DFT results

* Sc4GeTe3 (space group Cmmm), (010) surface: r²SCAN+rVV10 surface energy per unit area 0.69 J/m2
* Cu2 Se3 Si1 Te1 Zn1 (space group Cm), (0 0 1) surface plane: r²SCAN (remark: may be polar) surface energy per unit area 0.87 J/m2
* Ge1 La2 Mg1 O6 (space group P21/c), (1 1 -2) surface plane: r²SCAN surface energy per unit area 1.26 J/m2
* La4C5Cl2 (space group C2/m), (312) surface: r²SCAN surface energy per unit area 0.59 J/m2
* Bi23 O40 Sr7 (space group C2/m), (1 0 0) surface plane: r²SCAN+rVV10 surface energy per unit area 0.19 J/m2
* Bi1 Ga1 O6 Te1 (space group P312), (11-22) surface plane: PBEsol surface energy per unit area 0.88 J/m2
* Mn2GaGe (space group P21), (001) surface: r²SCAN surface energy per unit area 1.11 J/m2
* RbHg2In4 (space group Cmmm), (110) surface: r²SCAN+rVV10 surface energy per unit area 0.51 J/m2
* Ge4 Lu1 Zr1 (space group Amm2), (0 0 1) surface plane: r²SCAN surface energy per unit area 1.55 J/m2
* Hf2Te3 (space group R-3), (2-1-16) surface: r²SCAN surface energy per unit area 0.56 J/m2
* Bi3 Te6 Y1 (space group R3m), (10-17) surface plane: r²SCAN+rVV10 (remark: may be polar) surface energy per unit area 0.55 J/m2
* Ag5 S4 Sb1 (space group Cc), (1 0 1) surface plane: r²SCAN+rVV10 surface energy per unit area 0.52 J/m2